First-principles data

HSE06 at r²SCAN's lattice run on α-quartz GeO2 (space group P3_121, #152), complex of a N-on-O substitution and an Al-on-Ge substitution, charge +1, C1 symmetry, local vibrational mode: the 3rd highest of 5 found about its light atoms, in a phonon gap (remark: its lab check passed, but had no case like this) finished: harmonic wavenumber = 425 cm-1